We ran PET-OMat-S (machine-learned potential) on As2Ni4Ti (No. 136) and found that its Hill shear modulus is 53.04 GPa, its E_Hill is 143.9 GPa, its C11 is 204.8 GPa, its C12 is 143.6 GPa, its C13 is 140.2 GPa and its C33 is 250.8 GPa.